crystal, space group, method, remark, result
intermetallic BaCaPd10, Pmmm, r2SCAN meta-GGA, -, Drude plasma energy ħΩ_p 4.12 eV; Fermi velocity vF (rms) 3.68 ×10⁵ m/s; resistivity–mean free path product (ρλ) 11.4 ×10⁻¹⁶ Ω m²; plasma frequency along the direction where it is lowest 3.66 eV; max. plasma freq. 4.80 eV; resistivity × MFP along the best axis 7.89 ×10⁻¹⁶ Ω m²
intermetallic La2Rh3CuGa4, P-4m2, r2SCAN meta-GGA, -, reflectivity at 450 nm 54 %; reflectivity at 550 nm 59 %; reflectivity at 633 nm 55 %; reflectivity at 650 nm 55 %
Ti2MnNiPd2Al2, P-4m2, r2SCAN meta-GGA, "metallic, and in good metals electrons carry most of the heat", ratio of bulk modulus to shear modulus 2.30; P-wave velocity VP 6.29 km s⁻¹; vt 3.30 km s⁻¹; Debye-averaged speed of sound 3.69 km s⁻¹; Debye characteristic temperature 460 K; minimum lattice thermal conductivity 1.3 W/m·K
ScRh3Si7, R-3c, r2SCAN meta-GGA, -, CIELAB lightness L* 76; a* (CIELAB colour) 0.00; color parameter b* 0.00; C* (CIELAB color) 0.00